Simulation summary

When SrIn₂H₂ (No. 164) is calculated with PET-OMAD-S (machine-learned potential), the Hill-averaged shear modulus GH is 23.55 GPa, the modulus of elasticity (Hill average) is 58.77 GPa, the stiffness matrix element C11 is 90.07 GPa, the stiffness matrix element C12 is 41.98 GPa, the stiffness matrix element C13 is 16.69 GPa and the stiffness matrix element C33 is 47.41 GPa.

We ran PET-OMat-S (machine-learned potential) on MgAg₂SbS₄ (No. 121) and found that its Hill-averaged shear modulus GH is 9.44 GPa, its modulus of elasticity (Hill average) is 26.62 GPa, its stiffness matrix element C11 is 59.06 GPa, its stiffness matrix element C12 is 45.94 GPa, its stiffness matrix element C13 is 43.69 GPa and its stiffness matrix element C33 is 60.18 GPa.

We ran PET-MAD-S 1.6 (machine-learned potential) on Ba₂N₂F (No. 15) and found that its Hill-averaged shear modulus GH is 12.86 GPa, its modulus of elasticity (Hill average) is 33.53 GPa, its isotropic Poisson ratio (VRH) is 0.304, its speed of sound (longitudinal, polycrystalline) is 3.024 km s⁻¹, its speed of sound (shear waves, polycrystal) is 1.605 km s⁻¹ and its elastic-constant Debye temperature TD is 192.3 K.

When La2IrGaSb (P4/mmm) is calculated with MACE-MPA-0 (machine-learned potential), the Hill-averaged shear modulus GH is 26.54 GPa, the modulus of elasticity (Hill average) is 70.12 GPa, the stiffness matrix element C11 is 104.6 GPa, the stiffness matrix element C12 is 44.03 GPa, the stiffness matrix element C13 is 29.33 GPa and the stiffness matrix element C33 is 183.6 GPa.

We ran PET-OMat-S (machine-learned potential) on CaHf₂Pt₂ (No. 139) and found that its Hill-averaged shear modulus GH is 34.98 GPa, its modulus of elasticity (Hill average) is 94.63 GPa, its stiffness matrix element C11 is 156.9 GPa, its stiffness matrix element C12 is 82.36 GPa, its stiffness matrix element C13 is 85.51 GPa and its stiffness matrix element C33 is 142.8 GPa.

When La2AgCuSi2 (P-6m2) is calculated with PET-OMat-S (machine-learned potential), the Hill-averaged shear modulus GH is 38.39 GPa, the modulus of elasticity (Hill average) is 98.43 GPa, the stiffness matrix element C11 is 141.6 GPa, the stiffness matrix element C12 is 50.52 GPa, the stiffness matrix element C13 is 54.16 GPa and the stiffness matrix element C33 is 90.46 GPa.

When CdHgZnTe₃ (No. 8) is calculated with Stillinger-Weber (force field), the Hill-averaged shear modulus GH is 17.82 GPa, the modulus of elasticity (Hill average) is 47.29 GPa, the isotropic Poisson ratio (VRH) is 0.327, the speed of sound (longitudinal, polycrystalline) is 3.239 km s⁻¹, the speed of sound (shear waves, polycrystal) is 1.643 km s⁻¹ and the elastic-constant Debye temperature TD is 172.8 K.

When FeRu₃Pt₄ (No. 139) is calculated with MACE-MPA-0 (machine-learned potential) (remark: not the ground state), the Hill-averaged shear modulus GH is 138.1 GPa, the modulus of elasticity (Hill average) is 355.9 GPa, the largest normal-mode wavenumber at the simulation cell's Brillouin-zone center is 203.6 cm⁻¹, the energy of mixing ΔE_mix (reference states: FePt and RuPt, both in space group P4/mmm) is 9.578 meV per atom, the isotropic Poisson ratio (VRH) is 0.289 and the speed of sound (longitudinal, polycrystalline) is 5.349 km s⁻¹.

When TaVWSi₆ (No. 42) is calculated with PET-MAD-S 1.6 (machine-learned potential), the Hill-averaged shear modulus GH is 149.1 GPa, the modulus of elasticity (Hill average) is 348.9 GPa, the isotropic Poisson ratio (VRH) is 0.170, the speed of sound (longitudinal, polycrystalline) is 6.824 km s⁻¹, the speed of sound (shear waves, polycrystal) is 4.302 km s⁻¹ and the elastic-constant Debye temperature TD is 593.7 K.

In the lab, CoSi2 (Fm-3m) shows a Young's modulus of 160 GPa, a C11 of 225 GPa (single crystal, 298 K, ultrasonic), a C12 of 138 GPa (single crystal, 298 K, ultrasonic) and a C44 of 84 GPa (single crystal, 298 K, ultrasonic). We ran PET-OMAD-S (machine-learned potential) on fluorite-type cobalt disilicide and found that its Hill-averaged shear modulus GH is 83.91 GPa, its modulus of elasticity (Hill average) is 220.1 GPa, its stiffness matrix element C11 is 278.6 GPa, its stiffness matrix element C12 is 152.8 GPa, its stiffness matrix element C44 is 101.7 GPa and its isotropic Poisson ratio (VRH) is 0.312.

Experiment gives Sc3AlN (cubic, Pm-3m) a Young's modulus of 249 GPa. We ran MACE-MPA-0 (machine-learned potential) on Sc₃AlN (No. 194) and found that its Hill-averaged shear modulus GH is 43.07 GPa, its modulus of elasticity (Hill average) is 108.2 GPa, its stiffness matrix element C11 is 166.2 GPa, its stiffness matrix element C12 is 39.46 GPa, its stiffness matrix element C13 is 14.74 GPa and its stiffness matrix element C33 is 197.0 GPa.

When Sn₈Si₇C (No. 160) is calculated with GGA-PBEsol, the Hill-averaged shear modulus GH is 34.01 GPa, the modulus of elasticity (Hill average) is 86.37 GPa, the stiffness matrix element C11 is 108.7 GPa, the stiffness matrix element C12 is 38.94 GPa, the stiffness matrix element C13 is 34.78 GPa and the stiffness matrix element C33 is 129.2 GPa.

When Ti₆Al₂P (No. 189) is calculated with PET-OMat-S (machine-learned potential), the Hill-averaged shear modulus GH is 58.49 GPa, the modulus of elasticity (Hill average) is 151.0 GPa, the stiffness matrix element C11 is 205.3 GPa, the stiffness matrix element C12 is 64.72 GPa, the stiffness matrix element C13 is 100.9 GPa and the stiffness matrix element C33 is 142.0 GPa.

When Sr₂IrH₅ (No. 107) is calculated with PET-OMAD-S (machine-learned potential), the Hill-averaged shear modulus GH is 30.22 GPa, the modulus of elasticity (Hill average) is 73.91 GPa, the stiffness matrix element C11 is 79.48 GPa, the stiffness matrix element C12 is 38.13 GPa, the stiffness matrix element C13 is 20.15 GPa and the stiffness matrix element C33 is 84.97 GPa.

We ran PET-OMAD-S (machine-learned potential) on Y₃PbC (No. 221) and found that its Hill-averaged shear modulus GH is 63.24 GPa, its modulus of elasticity (Hill average) is 149.7 GPa, its stiffness matrix element C11 is 180.1 GPa, its stiffness matrix element C12 is 28.22 GPa, its stiffness matrix element C44 is 55.94 GPa and its isotropic Poisson ratio (VRH) is 0.184.

We ran r²SCAN on Pb2BiI (R-3m) and found that its Hill-averaged shear modulus GH is 16.18 GPa, its modulus of elasticity (Hill average) is 41.44 GPa, its stiffness matrix element C11 is 55.91 GPa, its stiffness matrix element C12 is 19.60 GPa, its stiffness matrix element C13 is 23.01 GPa and its stiffness matrix element C33 is 41.79 GPa.